{"compound": "BaO2Zr", "space_group": "R3m", "system": "uniaxial strain ∥ [0001]: -1%", "method": "rev-vdW-DF2", "mean Fermi speed [10⁵ m/s]": 1.968, "strain energy per atom [meV/atom]": 0.687, "tension-positive uniaxial stress [GPa]": -0.827}
{"compound": "AlSn", "space_group": "P3m1", "method": "PBE", "remark": "doubtful", "mean Fermi speed [10⁵ m/s]": 9.649}
{"compound": "CrB-type SiYb", "space_group": "Cmcm", "method": "LDA (VWN)", "mean Fermi speed [10⁵ m/s]": 1.071}
{"compound": "AuSn2", "space_group": "Fm-3m", "method": "PBE", "remark": "doubtful", "mean Fermi speed [10⁵ m/s]": 9.572}
{"compound": "hexagonal close-packed Cd", "system": "(0001)-plane biaxial strain: +2%", "method": "PBE", "remark": "doubtful", "mean Fermi speed [10⁵ m/s]": 11.44, "strain energy per atom [meV/atom]": 4.038}
{"compound": "1T-VS2", "space_group": "P-3m1", "system": "on the lattice of CrS2", "method": "rVV10", "mean Fermi speed [10⁵ m/s]": 1.573, "largest on-site spin moment [Bohr magnetons]": 0.946}
{"compound": "ClY", "space_group": "F-43m", "method": "r2SCAN+D3(BJ)", "mean Fermi speed [10⁵ m/s]": 2.040, "total-energy difference E − E_R-3m [meV/atom]": 541.4}
{"compound": "CrN2Nb", "space_group": "P-6m2", "method": "PBEsol", "mean Fermi speed [10⁵ m/s]": 2.389, "largest on-site spin moment [Bohr magnetons]": 0.573}
{"compound": "cubic H2Ti", "method": "PBEsol", "mean Fermi speed [10⁵ m/s]": 1.943}
{"compound": "NbTaP2", "space_group": "P-6m2", "method": "r2SCAN", "mean Fermi speed [10⁵ m/s]": 4.198}
{"compound": "HfN2V", "space_group": "P-6m2", "method": "SCAN", "remark": "doubtful", "mean Fermi speed [10⁵ m/s]": 3.517}
{"compound": "fcc Ru", "method": "PBE", "remark": "doubtful", "mean Fermi speed [10⁵ m/s]": 6.661}
{"compound": "Cd2TeS", "space_group": "P4/mmm", "method": "PBE", "mean Fermi speed [10⁵ m/s]": 5.066}
{"compound": "AsIn", "space_group": "P4/mmm", "system": "fixed InSb cell", "method": "r2SCAN", "remark": "doubtful", "mean Fermi speed [10⁵ m/s]": 10.79}
{"compound": "CoFe", "space_group": "R-3m", "experimental value": "CoFe (Pm-3m): ordered moment 2.9 μB (for Fe)", "method": "PBEsol", "mean Fermi speed [10⁵ m/s]": 2.672, "largest on-site spin moment [Bohr magnetons]": 2.258}
{"compound": "B2 AlCo", "method": "PBEsol", "remark": "doubtful", "mean Fermi speed [10⁵ m/s]": 2.910}
{"compound": "ZrSe2", "space_group": "Fm-3m", "method": "r2SCAN", "mean Fermi speed [10⁵ m/s]": 3.387}
{"compound": "BaGd", "space_group": "Pm-3m", "system": "(001)-plane biaxial strain: +1%", "method": "PBE", "mean Fermi speed [10⁵ m/s]": 1.939, "largest on-site spin moment [Bohr magnetons]": 7.111}
{"compound": "MnPt3", "space_group": "Pm-3m", "system": "fixed MnNi3 cell", "method": "PBE", "remark": "doubtful", "mean Fermi speed [10⁵ m/s]": 4.342}
{"compound": "AgIn", "space_group": "R-3m", "system": "(0001)-plane biaxial strain: +2%", "method": "PBEsol", "remark": "doubtful", "mean Fermi speed [10⁵ m/s]": 11.70, "strain energy per atom [meV/atom]": 5.032}
{"compound": "CoOPdS", "space_group": "R3m", "system": "(11-20)-plane biaxial strain: +2%", "method": "LAK", "mean Fermi speed [10⁵ m/s]": 4.624, "strain energy per atom [meV/atom]": 10.63, "mean in-plane stress σ_∥ (positive = tensile) [GPa]": 5.959}
{"compound": "HfN", "space_group": "P63/mmc", "method": "WC", "remark": "doubtful: the k-mesh, or the interpolation on it, may be too coarse", "mean Fermi speed [10⁵ m/s]": 4.852}
{"compound": "Cu2NiPt", "space_group": "R-3m", "method": "LDA", "mean Fermi speed [10⁵ m/s]": 4.334}
{"compound": "NPa", "space_group": "P63/mmc", "method": "PBEsol", "remark": "doubtful", "mean Fermi speed [10⁵ m/s]": 2.749}